{"compound": "Ga5As4Sb", "space_group": "I-4m2", "system": "neutral Ga vacancy (site 3 of 3), 30-atom cell, from the pure elements", "method": "MACE-MPA-0 (machine-learned potential)", "energy of formation [eV]": 1.51}
{"compound": "Na2LiRhCl6", "space_group": "R3", "system": "neutral Na vacancy (site 1 of 2), 30-atom cell, from the pure elements", "method": "PBEsol", "energy of formation [eV]": 3.75}